wurtzite GaN, hafnium-for-gallium substitution (HfGa) | DD-RSH-CAM + a hydrogenic model with r2SCAN's band mass (remark: spin-orbit coupling matters here, and is left out; less sure for a partly filled d or f shell; this method missed its lab check) | transition level above valence band (+1/0) 3.61 eV | transition level below conduction band (+1/0) 0.03 eV
beta-Si3N4, erbium-for-silicon substitution (ErSi) | DFT-HSE06 (remark: the host's gap may be too narrow; not checked against measurements; 4f levels left out) | transition level above valence band (0/-1) 0.62 eV | transition level below conduction band (0/-1) 5.14 eV
baddeleyite-type HfO2, cadmium-for-hafnium substitution (CdHf), total spin moment of 1 μB in the -1 charge state and 0 μB in the -2 charge state | DFT-r2SCAN (remark: one charge is never the lowest (negative U); this method missed its lab check) | transition level above valence band (-1/-2) 0.49 eV | transition level below conduction band (-1/-2) 4.10 eV
ZnInGaO4 (space group R3m, No. 160), boron-for-gallium substitution (BGa) | DFT-HSE06 (remark: the carriers may be the host's own; a charge may not be stable; the host's gap may be too narrow) | transition level above valence band (+2/+1) 0.69 eV | transition level below conduction band (+2/+1) 2.35 eV
low quartz (SiO2), bromine-for-oxygen substitution (BrO) | G0W0@r2SCAN + r2SCAN relaxation energies (remark: a charge may not be stable; the host's gap may be too narrow; the carriers probably lie mostly on the host's atoms; not converged with the cell's size; not checked against measurements) | transition level above valence band (+1/0) 6.91 eV | transition level above valence band (0/-1) 6.32 eV
β-SiC, magnesium-for-silicon substitution (MgSi), global-minimum configuration found for each charge state | DFT-r2SCAN (remark: not checked against measurements) | transition level above valence band (0/-1) 0.56 eV | pressure coefficient of the transition level's height above the valence band (0/-1) 1 meV/GPa | pressure coefficient of the transition level's depth below the conduction band (0/-1) -4 meV/GPa
diamond cubic Si (space group Fd-3m, No. 227), interstitial cadmium (Cd_i), spin magnetic moments of 1 and 0 μB in charge states +1 and 0, respectively, metastable in charge state 0 | DFT-r2SCAN (remark: one charge is never the lowest (negative U); this method missed its lab check) | transition level above valence band (+1/0) 0.58 eV | transition level below conduction band (+1/0) 0.20 eV
alpha-Al2O3 (space group R-3c), interstitial Cl | DD-RSH-CAM (remark: a lower state may be missing; the guest may have taken a host atom's site; the host's gap may be too wide; this method missed its lab check) | transition level above valence band (+3/+1) 2.70 eV | transition level below conduction band (+3/+1) 7.28 eV | transition level above valence band (+1/-1) 5.29 eV | transition level below conduction band (+1/-1) 4.69 eV
2H-MoS2 (space group P63/mmc, No. 194), phosphorus-for-sulfur substitution (PS) | r2SCAN+rVV10 with HSE06 band edges + a hydrogenic model with r2SCAN's band mass (remark: this method missed its lab check) | transition level above valence band (0/-1) 0.09 eV | transition level below conduction band (0/-1) 1.39 eV
wurtzite CdSe (space group P63mc, No. 186), interstitial carbon (C_i) | G0W0@r2SCAN + r2SCAN+rVV10 relaxation energies (remark: a lower state may be missing; spin-orbit coupling matters here, and is left out; a charge may not be stable; not converged with the cell's size; not checked against measurements) | transition level above valence band (+2/+1) 0.55 eV
c-BN, interstitial aluminum (Al_i) | DD-RSH-CAM (remark: a lower state may be missing; the guest may have taken a host atom's site; not converged with the cell's size; this method missed its lab check) | transition level above valence band (0/-1) 5.26 eV | transition level below conduction band (0/-1) 1.28 eV
hexagonal La2O3 (space group P-3m1), vacancy of O, on the O site with 4 La neighbours at a mean 2.39 Å, net spin 1 μB at charge -1 and 2 μB at charge -2, in a metastable form at charge -1 | DFT-r2SCAN (remark: one charge is never the lowest (negative U); the spin is unsure; this method missed its lab check) | transition level above valence band (-1/-2) 4.01 eV | transition level below conduction band (-1/-2) 0.22 eV
β-Ga2O3 (space group C2/m, No. 12), nickel-for-gallium substitution (NiGa), 4i Wyckoff site, 6 O neighbours, mean distance 2.00 Å | G0W0@r2SCAN + r2SCAN relaxation energies (remark: less sure for a partly filled d or f shell; the host's gap may be too narrow; not converged with the cell's size; not checked against measurements) | transition level above valence band (+1/0) 1.84 eV
monoclinic ZrO2 (space group P21/c), interstitial Ti | DD-RSH-CAM (remark: a lower state may be missing; less sure for a partly filled d or f shell; a charge may not be stable; this method missed its lab check) | transition level above valence band (+1/0) 5.43 eV | transition level below conduction band (+1/0) 0.86 eV | transition level above valence band (0/-1) 5.50 eV | transition level below conduction band (0/-1) 0.79 eV
vanadium on W's site beside C on S's site in free-standing monolayer 2H-WS2 | DFT-HSE06 (remark: such values missed their lab check) | transition level above valence band (-1/-2) 2.66 eV | transition level below conduction band (-1/-2) -0.30 eV | transition level relative to the vacuum level (-1/-2) -3.45 eV
Ni substitutional at the W site of freestanding single-layer 2H-WSe2 | dielectric-dependent range-separated hybrid r2SCAN (remark: such values missed their lab check) | transition level above valence band (-1/-2) 2.41 eV | transition level below conduction band (-1/-2) 0.17 eV | transition level relative to the vacuum level (-1/-2) -3.36 eV